Simulation summary

We ran r²SCAN on Ba3Cr2Se6 (R-3c) and found that its Λ_50 at room temperature (phonon BTE, r2SCAN) is 19.8 nm and its four-phonon scattering rate of heat-carrying phonons normalized to their total rate at room temperature (Boltzmann equation, r2SCAN functional) is 5.0 %.